First-principles data

With r²SCAN+D3(BJ), we obtain for Se_C (next to 3 Hf and 3 W) in Hf2WTiC4 (space group R3m) (1 out of 16) a density of states N(E) averaged over approximately EF ± 0.4 eV of 0.211 states/eV per atom.
Calculations on Ge4Sb4S5Te5 (space group P1) with sX-LDA (remark: doubtful: the k-points may have missed a band edge, or a crossing of bands) yield a calculated HOMO-LUMO gap of 0.075 eV.